Calculated properties

| Crystal | Symmetry | Case | Method | Remark | Result |
|---|---|---|---|---|---|
| ordered WSe$_{0.5}$Te$_{1.5}$ | Pmm2 | - | rev-vdW-DF2 | - | average volume per atom 24.3 Å³/atom |
| ZrTe$_{5}$ | - | 2D form | HSE06@PBE | doubtful: the k-points may have missed a band edge, or a crossing of bands | valence band maximum below the vacuum level 4.43 eV |
| α-Bi$_{2}$Se$_{3}$ | - | 2D form, number of layers: 3 | DFT (LDA) | - | valence band maximum below the vacuum level 5.84 eV |
| RuCuAl$_{4}$ | I422 | (100) facet, 11.9 Å thick film | PET-OMAD-S (machine-learned potential) | - | surface energy σ 1.82 J m-2 |
| MgHg$_{2}$STe$_{2}$ | P3m1 | vanadium replacing magnesium, sublattice concentration 1/4 | DFT-PBEsol | doubtful: the moment doesn't fit the electron count, so bands are partly filled on this k-mesh | total spin moment per cell 2.112 μ_B; largest single-site spin moment (m$_{max}$) 1.907 μ_B |
| ordered In$_{0.5}$Ga$_{0.5}$N | P-4m2 | - | DFT-PBE | - | theoretical density 6.397 g cm⁻³; ⟨d$_{NN}$⟩ 2.039 Å; average distance from In to its 4 nearest neighbors 2.163 Å; average distance from Ga to its 4 nearest neighbors 1.997 Å |
| Pt$_{3}$SeS$_{5}$ | - | 2D form | DFT-HSE06 | - | calculated band gap 2.49 eV |
| WHfS$_{2}$Se$_{2}$ | Pm | - | r²SCAN+rVV10 | - | electronic density of states near the Fermi level (within about 0.4 eV) 0.480 states/eV per atom |
| Sn$_{2}$SSe$_{2}$Te | P3m1 | - | PBE+D3(BJ) | - | electronic density of states near the Fermi level (within about 0.4 eV) 0.255 states/eV per atom |
| Rh2O3(II)-type Al$_{2}$O$_{3}$ | - | neutral missing aluminum atom, periodic cell with 40 atoms | DFT-PBE | - | mean outward NN displacement Δr around the defect 0.173 Å; largest displacement of a host atom 0.229 Å |
| TiTaAlC | P6$_{3}$mc | - | DFT-PBE | - | unit-cell parameter a 3.071 Å; unit-cell parameter c 13.88 Å |
| ordered Ta$_{0.5}$Nb$_{0.5}$C | P-6m2 | (11-20) facet, 4.5 Å thick film | DFT-PBEsol | - | surface energy σ 2.83 J m-2 |
| NiSnO$_{2}$Cl$_{2}$ | Pmm2 | 2D form, 1-layer | DFT (LDA) | - | ΔE$_{f}$ -1.10 eV per atom |
| Mg3SSeTe | P3m1 | (11-20) surface, 10.6 Å film | DFT-PBEsol | - | valence band maximum below the vacuum level 5.58 eV |
| cubic BP | - | (110) facet, 6.4 Å thick film | r²SCAN+D4 | - | valence band maximum below the vacuum level 5.97 eV |
| CrVS4 | P-6m2 | neutral Cr-on-V antisite, 24-atom cell | DFT (LDA) | doubtful | total spin moment per cell 0.012 μ_B |
| ordered Mg$_{0.4}$Zn$_{0.6}$O | R3m | nitrogen replacing oxygen (site 4 of 5), dopant: N, 6.67% | DFT-PBE | doubtful: the moment doesn't fit the electron count, so bands are partly filled on this k-mesh | total spin moment per cell 0.750 μ_B; largest single-site spin moment (m$_{max}$) 0.247 μ_B |
| rutile HfO$_{2}$ | P4$_{2}$/mnm | (110) facet, 6.9 Å thick film | DFT-r2SCAN | - | ⟨d$_{NN}$⟩ 1.987 Å; z$_{max}$ − z$_{min}$ of the slab's atomic positions 6.325 Å; minimum atomic pair distance r$_{min}$ 1.909 Å |
| Co$_{2}$Ni | P-3m1 | (0001) facet, 6.0 Å thick film | SevenNet-0 (machine-learned potential) | - | surface energy σ 1.83 J m-2 |
| β-Ag$_{2}$Se | - | (100) facet, 9.0 Å thick film | DFT-PBEsol | - | surface energy σ 0.32 J m-2 |
| InGaAlAs$_{3}$ | Imm2 | - | HSE06@PBE | - | calculated band gap 0.93 eV |
| ZrPCl | P3m1 | - | WC | - | calculated band gap 1.69 eV |
| MnNi2Pd3Ge3 | Amm2 | - | DFT-PBEsol | - | net magnetic moment μ 0.43 μB/atom |
| rutile SnO$_{2}$ | - | phosphorus replacing oxygen, +2% (001) epitaxial strain, dopant fraction 1/16 | DFT-PBEsol | - | substitution energy E$_{sub}$ 6.07 eV |